Calculated properties

porous low-k organosilicate glass (SiCOH) with two methyl groups per three Si atoms (simulated as Si27C18O45H54), reaction Si-O + HCl → Si-Cl + H-O of one molecule with one Si-O bond, for one representative 1.61 Å Si–O bond, attacked Si coordinated by 4 O, leaving O by 2 Si, Si–O–Si angle 149° by r2SCAN+rVV10 (remark: not checked against measurements; the glass is a bond-switching model) => pre-reaction complex (PRC) formation energy from the free gas molecule and the empty glass host -0.41 eV